Crystal	Symmetry	System	Functional	Remark	Result	measured
monoclinic ordered W$_{0.75}$Mo$_{0.25}$SSe	Pm	-0.75% uniaxial strain along [010]	GFN1-xTB (tight binding)	-	hole mass (harmonic mean over directions) 0.783 m_e; energy relative to the unstrained cell 0.576 meV/atom; uniaxial stress, positive in tension -1.366 GPa	-
Ge3Si5	Cm	+3% uniaxial strain along [100], other dimensions held	DFT (PBE)	-	hole mass (harmonic mean over directions) 0.160 m_e	-
tetragonal ordered K$_{0.5}$Li$_{0.5}$HSe	P$\bar{4}$m2	-	RPBE+D3	-	hole mass (harmonic mean over directions) 1.038 m_e	-
orthorhombic Ge$_2$N$_2$O	Imm2	+1.5% uniaxial strain along [010]	GLLB-SC	-	hole mass (harmonic mean over directions) 1.520 m_e	-
NaLaW2O8	I-4	+1% uniaxial strain along [001]	DFT (PBE)	doubtful	hole mass (harmonic mean over directions) 2.583 m_e	-
cubic cadmium sulphide	F$\bar{4}$3m	-1.5% biaxial strain in the (111) plane	DFT (PBE)	-	hole mass (harmonic mean over directions) 0.293 m_e; energy relative to the unstrained cell 3.535 meV/atom; mean in-plane stress, positive in tension -1.399 GPa	unstrained CdS (wurtzite, zincblende): hole mass = 0.8 m_e (300 K)
wurtzite aluminum antimonide	P6$_3$mc	-	r2SCAN meta-GGA	-	hole mass (harmonic mean over directions) 0.242 m_e; shear modulus (Hill average) 31.80 GPa; Young's modulus (Hill average) 80.16 GPa; elastic constant C11 102.5 GPa; elastic constant C12 37.31 GPa	AlSb (F-43m): hole mass = 0.4 m_e, shear modulus = 32.5 GPa (isotropic average), Young's modulus = 83 GPa (polycrystal, 298 K)
monoclinic ordered Ge$_{0.5}$Si$_{0.5}$O$_2$	C2	+0.8% biaxial strain in the (001) plane	DFT (PBEsol)	doubtful	hole mass (harmonic mean over directions) 3.485 m_e	-